Calculated properties

[PBEsol ΔSCF on r2SCAN+rVV10 geometries] bare cubic TaN(100), distorted, surface Ta atom (bonded to 5 N, and to 2 F and W of the adsorbate; level with the adsorbate-free surface's top heavy atom) beside intact adsorbed WF6, coverage 0.65 per nm² (remark: its lab check passed, but had no case like this; the thin slab distorts; the surface is metastable, as it has a lower form; a lower magnetic state wasn't used; the slab is probably too thin, so it may be 0.4 eV off; a bond of the surface opens): E_B(Ta 4f7/2) − E_B(substrate Ta 4f7/2) = 0.00 eV